Calculated properties

Task: estimate the rev-vdW-DF2 result for the band of the Ge-H stretch of GeH bonded to three Si (one mode per cell) at the reacting site before the step H* + H* → H2(g) (at an adatom and the nearest rest atom (Si-H and Ge-H)) on otherwise clean Si(111)-2×2 with adatoms (supercell cross-section 1.5 nm²) (remark: not checked against measurements).
Answer: per-cell infrared absorption intensity for light polarized normal to the surface 13 km/mol

Q: What does GGA-PBEsol give for the band of the Si-O stretch of O bonded to Si and Ta (mixed with the motion of the slab's own bonds; one mode per cell) at the reacting site before the step Ta-O-H* + HfCl4 → Ta-O-HfCl3* + HCl (earlier: TaCl5 binds at O-H and loses Cl as HCl, then H2O replaces the grafted group's Cl with OH, releasing HCl (four times)) on hydroxylated α-cristobalite SiO2(101) (single silanols, 4.9 OH/nm²) (supercell cross-section 1.6 nm²) (remark: not checked against measurements)?
A: The per-cell infrared absorption intensity for light polarized normal to the surface is 370 km/mol.

Q: What does rev-vdW-DF2 give for the band of the Mo-Cl stretch of Cl bonded to Mo and Ti (mixed with the motion of the slab's own bonds; 2 modes per cell) at the reacting site after the step MoO2Cl2 → MoO2Cl* + Cl* on bare TiN(100) (supercell cross-section 1.2 nm²) (remark: not checked against measurements; the product may have lower forms; less sure, as it couples to atoms that were held)?
A: The per-cell infrared absorption intensity for light polarized normal to the surface is 18 km/mol.

Task: estimate the GGA-PBEsol result for the band of the bend of NH bonded to two B and Si (the higher in wavenumber of 2 such; one mode per cell) at the reacting site after the step N-H* + B2H6 → N-B2H5* + H2 on β-phase Si3N4 (0001) surface with areal densities of 6.0 NH2/nm² and 6.0 NH/nm² (supercell cross-section 1.5 nm²) (remark: not checked against measurements; the product may have lower forms).
Answer: per-cell infrared absorption intensity for light polarized normal to the surface 39 km/mol

Task: estimate the GGA-PBEsol result for the band of the bend of OH bonded to Hf (one mode per cell) at the reacting site before the step O-H* + InMe3 → O-InMe2* + CH4 on hydroxylated monoclinic HfO2(-111) with terminal and bridging OH densities of 2.3 and 2.3 nm⁻² respectively (supercell cross-section 1.3 nm²) (remark: not checked against measurements).
Answer: per-cell infrared absorption intensity for light polarized normal to the surface 18 km/mol

Q: What does GGA-PBEsol give for the band of the symmetric Mo-O stretch of O bonded to two Al and Mo (mixed with the skeletal bend at Al bonded to six O; bend of OH bonded to two Al; one mode per cell) at the reacting site before the step O-H* + (O)2MoF4* → (O)3MoF3* + HF (earlier: MoF6 binds at O-H and loses F as HF, then the grafted group loses F as HF to another O-H) on hydroxyl-terminated α-Al2O3(0001) (15.3 μ-OH/nm²) (supercell cross-section 1.4 nm²) (remark: not checked against measurements; rough, from few k-points)?
A: The infrared intensity per cell, sum of the two in-plane polarizations is 360 km/mol.

Q: What does GGA-PBEsol give for the band of the torsion of CH3 bonded to three Mo (one mode per cell) at the reacting site before the step Me* → CH2* + H* (earlier: Me is adsorbed alone) on Mo(110) (clean) (supercell cross-section 1.1 nm²) (remark: not checked against measurements)?
A: The per-cell infrared absorption intensity for light polarized normal to the surface is 0.0 km/mol.

Q: What does GGA-PBEsol give for the band of the symmetric N-C stretch of CH3 bonded to N (one mode per cell) at the reacting site after the step SiMe3(NMe2) → SiMe3* + NMe2* on bare beta-Ga2O3 (010) (supercell cross-section 1.4 nm²) (remark: not checked against measurements; the product may have lower forms; rough, from few k-points)?
A: The infrared intensity per cell, sum of the two in-plane polarizations is 0.4 km/mol.

Task: estimate the rev-vdW-DF2 result for the band of the scissor of SH2 bonded to Zn (2 modes per cell) at the reacting site after the step S-H* + HfCl4 → S-HfCl3* + HCl on ZnS(110) (B3 structure) with a partially dissociated H2S layer (1:1 with surface Zn, one-third present as SH + H) (supercell cross-section 1.2 nm²) (remark: not checked against measurements; the product may have lower forms).
Answer: per-cell infrared absorption intensity for light polarized normal to the surface 0.5 km/mol

Q: What does GGA-PBEsol give for the band of the Mo-O stretch of O bonded to Mo (one mode per cell) at the reacting site before the step MoO2Cl* → MoO2* + Cl* (earlier: MoO2Cl2 dissociates at its bond to Cl) on bare anatase TiO2(101) (1.2 nm² cell) (remark: not checked against measurements)?
A: The per-cell infrared absorption intensity for light polarized normal to the surface is 50 km/mol.

Task: estimate the rev-vdW-DF2 result for the band of the antisymmetric C-H stretch of CH3 bonded to Al (2 modes per cell) at the reacting site after the step AlMe2* → AlMe* + Me* (earlier: AlMe3 monomer dissociates at its bond to Me) on bare a-InGaZnO4 (supercell cross-section 1.2 nm²) (remark: not checked against measurements; one small patch, and a learned potential made the glass; the product may have lower forms).
Answer: per-cell infrared absorption intensity for light polarized normal to the surface 1.8 km/mol

Q: What does rev-vdW-DF2 give for the band of the symmetric Mo-O stretch of O bonded to La and Mo (one mode per cell) at the reacting site after the step MoO2Cl2 → MoO2Cl* + Cl* on bare hexagonal La2O3(0001) (1.2 nm² cell) (remark: not checked against measurements; the product may have lower forms)?
A: The per-cell infrared absorption intensity for light polarized normal to the surface is 64 km/mol.

Task: estimate the rev-vdW-DF2 result for the band of the rock of CH3 bonded to Si (mixed with the antisymmetric Si-C stretch of CH3 bonded to Si; the 4th highest in wavenumber of 4 such; 2 modes per cell) at the reacting site after the step SiMe3(NMe2) → SiMe3* + NMe2* on bare InP(110) (supercell cross-section 1.5 nm²) (remark: not checked against measurements; the product may have lower forms).
Answer: per-cell infrared absorption intensity for light polarized normal to the surface 0.5 km/mol

Task: estimate the rev-vdW-DF2 result for the band of the Hf-Cl stretch of Cl bonded to Hf (one mode per cell) at the reacting site before the step O-H* + O-HfCl3* → (O)2HfCl2* + HCl (earlier: HfCl4 binds at O-H and loses Cl as HCl) on hydroxylated (-111)-oriented monoclinic ZrO2 surface with 4.5 × 10¹⁴ bridging OH/cm² (supercell cross-section 1.3 nm²) (remark: not checked against measurements; less sure, as it couples to atoms that were held).
Answer: per-cell infrared absorption intensity for light polarized normal to the surface 11 km/mol

Task: estimate the r2SCAN+rVV10 result for the band of the symmetric N-C stretch of CH3 bonded to N (4 modes per cell) at the reacting site after the step Ti(NMe2)4 → Ti(NMe2)3* + NMe2* on Ru(0001) (clean) (supercell cross-section 1.0 nm²) (remark: not checked against measurements; the product may have lower forms).
Answer: per-cell infrared absorption intensity for light polarized normal to the surface 49 km/mol

Task: estimate the r2SCAN+rVV10 result for the band of the symmetric Ge-H stretch of GeH3 bonded to Ge (2 modes per cell) at the reacting site after the step Ge2H6(g) → GeH3* + GeH3* (at the two atoms of one dimer (bare Ge and bare Ge)) on otherwise H-passivated Ge(001)-(2×1) surface (supercell cross-section 2.6 nm²) (remark: not checked against measurements; the product may have lower forms).
Answer: per-cell infrared absorption intensity for light polarized normal to the surface 60 km/mol